First-principles data

In₄GaP₄Bi in Imm2 was studied in PET-MAD-S 1.6 (machine-learned potential) (remark: without LO-TO splitting), where its maximum zone-center phonon frequency (no LO-TO splitting) equals 336 cm^-1.

Within HSE, L12 TiPd₃ (+3% uniaxial strain along [111]) (remark: without LO-TO splitting) is found to have a maximum zone-center phonon frequency (no LO-TO splitting) of 229 cm^-1.

HfPd2In in Fm-3m was studied in rVV10 (remark: without LO-TO splitting), where its maximum zone-center phonon frequency (no LO-TO splitting) equals 148 cm^-1.

GaAlNP in P3m1 (-1.5% uniaxial strain along [11-20]) was studied in SevenNet-l3i5 (machine-learned potential) (remark: without LO-TO splitting), where its maximum zone-center phonon frequency (no LO-TO splitting) equals 658 cm^-1.

Within PET-OMAD-S+D3(BJ) (machine-learned potential), MgBi4O8 in P-1 (remark: without LO-TO splitting) is found to have a maximum zone-center phonon frequency (no LO-TO splitting) of 546 cm^-1.

Within PET-MAD-S 1.6 (machine-learned potential), SrSeF₆ in C2/m (remark: doubtful: it relaxed to a cell whose proportions differ from the given one's by over 8%; without LO-TO splitting) is found to have a maximum zone-center phonon frequency (no LO-TO splitting) of 522 cm^-1.

ZrRh₂Ag in P4/mmm was studied in HSE12s (remark: without LO-TO splitting), where its maximum zone-center phonon frequency (no LO-TO splitting) equals 215 cm^-1.

RuRhAu₂ in I-4m2 was studied in HSE12s (remark: without LO-TO splitting), where its maximum zone-center phonon frequency (no LO-TO splitting) equals 205 cm^-1.